| Crystal | Symmetry | Theory | Fermi-level density of states [per eV per atom] |
|---|---|---|---|
| Ag$_3$NpS$_4$ | P2/c | r2SCAN | 0.43 |
| Mg8Pd | I4/mmm | r2SCAN | 0.30 |
| TaCrSi | Pnma | r2SCAN | 0.22 |
| Y$_3$Ag$_4$Si$_4$ | Immm | r2SCAN | 0.37 |
| HoCo2Ge2 | No. 139 | r2SCAN | 0.48 |
| BaCaLa2Pt | P4/mmm | r2SCAN | 0.93 |
| CrZr2S4 | C2/m | r2SCAN | 0.28 |
| Au$_4$GaSn | C2/m | r2SCAN | 0.29 |